At the r²SCAN on HSE06 geometries level, W on Al's site in wurtzite AlN in P63mc (charge -1, spin 2, about Cs symmetry, nucleus: Al with 4 N at 1.85 to 1.91 Å, 3.07 Å from the atom with the most spin) (remark: sensitive to the k-mesh; the isotropic part lacks core polarization) shows an isotropic ²⁷Al hyperfine coupling a of 8.91 MHz and an axial ²⁷Al hyperfine coupling b (A∥ = a + 2b) of 0.79 MHz.
At the DD-PBE0 on HSE06 geometries level, the Pt interstitial in α-alumina in R$\bar{3}$c (charge -1, spin 1/2, about C1 symmetry, nucleus: Al with 5 O at 1.84 to 1.94 Å, 2.29 Å from the atom with the most spin) (remark: this charge is never the stable one; the isotropic part lacks core polarization) shows an isotropic ²⁷Al hyperfine coupling a of 182 MHz and an axial ²⁷Al hyperfine coupling b (A∥ = a + 2b) of 10.1 MHz.